Simulation summary

With r²SCAN, we obtain for rhombohedral Y4Mg3Al (R-3m, no. 166) an Y-4d N(E_F) per eV per Y atom of 1.33 and an Al-3p N(E_F) per eV per Al atom of 0.33.
With HSE06, we obtain for Sr3CoMn2O9 (C2/m) a maximum absolute local magnetic moment on Co (atomic-sphere integration) of 3.02 μB, a maximum absolute local magnetic moment on Mn (atomic-sphere integration) of 2.60 μB and a maximum absolute local magnetic moment on O (atomic-sphere integration) of 0.21 μB.